Simulation summary

formula  symmetry  system  method  remark  result
BaAu  #166  at the lattice parameters of BaIr  DFT (PBEsol)  without LO-TO splitting  top optical phonon 144 cm⁻¹
In₂Ga₂Al₃As₇  #160  at the lattice parameters of In₂Ga₂Al₃P₇  DFT (PBEsol)  -  theoretical smallest direct gap 0.592 eV
RuCoAl  #63  (001) biaxial strain, ε = +0.8%  r2SCAN meta-GGA  -  volume 13.1 Å³ per atom
Ni2CuGa  P4/mmm  -  r2SCAN+rVV10  -  density of states within about 0.2 eV of the Fermi level 0.299 states/eV per atom